Simulation summary

According to PBEsol, Pt1 Ru2 Sc3 (P4/mmm) (remark: doubtful) has a Drude plasma energy (mean over directions) of 4.937 eV and a Drude plasma energy (in the basal plane) of 4.956 eV. According to r2SCAN, gamma-CuTi-type TiAg has a Drude plasma energy (mean over directions) of 4.386 eV, a Drude plasma energy (in the basal plane) of 4.785 eV, a Drude plasma energy (along c) of 3.451 eV, a resistivity times mean free path, ρλ (mean over directions) of 18.03 10⁻¹⁶ Ω m², a resistivity times mean free path, ρλ (in the basal plane) of 16.73 10⁻¹⁶ Ω m² and a resistivity times mean free path, ρλ (along c) of 21.36 10⁻¹⁶ Ω m². According to r2SCAN, CaAgAl4 (F-43m) has a Drude plasma energy (mean over directions) of 6.118 eV and a resistivity times mean free path, ρλ (mean over directions) of 9.528 10⁻¹⁶ Ω m². At the PBEsol level, PdB (P4/nmm) shows a Drude plasma energy (mean over directions) of 6.174 eV, a Drude plasma energy (in the basal plane) of 6.637 eV, a Drude plasma energy (along c) of 5.125 eV, a resistivity times mean free path, ρλ (mean over directions) of 10.60 10⁻¹⁶ Ω m², a resistivity times mean free path, ρλ (in the basal plane) of 9.806 10⁻¹⁶ Ω m² and a resistivity times mean free path, ρλ (along c) of 12.66 10⁻¹⁶ Ω m². At the PBEsol level, C1 Ti1 W1 (P-3m1) shows a Drude plasma energy (mean over directions) of 3.577 eV, a Drude plasma energy (in the basal plane) of 3.897 eV, a Drude plasma energy (along c) of 2.833 eV, a resistivity times mean free path, ρλ (mean over directions) of 12.65 10⁻¹⁶ Ω m², a resistivity times mean free path, ρλ (in the basal plane) of 10.73 10⁻¹⁶ Ω m² and a resistivity times mean free path, ρλ (along c) of 19.68 10⁻¹⁶ Ω m². At the r2SCAN level, Al1 W5 (Cmmm) shows a Drude plasma energy (mean over directions) of 3.697 eV and a resistivity times mean free path, ρλ (mean over directions) of 12.56 10⁻¹⁶ Ω m². According to PBEsol, Ca2 Pd1 Rh1 (Fm-3m) has a Drude plasma energy (mean over directions) of 5.438 eV, a resistivity times mean free path, ρλ (mean over directions) of 13.40 10⁻¹⁶ Ω m², a Poisson's ratio (Hill average) of 0.357, a longitudinal speed of sound in a polycrystal of 4.099 km/s, a transverse speed of sound in a polycrystal of 1.935 km/s and an elastic Debye temperature of 239.8 K. According to PBEsol, ZrNi4Ga (F-43m) has a Drude plasma energy (mean over directions) of 3.170 eV, a resistivity times mean free path, ρλ (mean over directions) of 12.39 10⁻¹⁶ Ω m², a Poisson's ratio (Hill average) of 0.343, a longitudinal speed of sound in a polycrystal of 5.684 km/s, a transverse speed of sound in a polycrystal of 2.778 km/s and an elastic Debye temperature of 399.6 K. According to r2SCAN, Hf1 Mg1 Pt1 Ru1 (F-43m) (remark: doubtful) has a Drude plasma energy (mean over directions) of 2.091 eV. At the r2SCAN level, La3Te2S (P-3m1) (at 6 GPa) (remark: doubtful: two programs disagree under PBEsol) shows a Drude plasma energy (mean over directions) of 4.012 eV and a Drude plasma energy (along c) of 4.302 eV.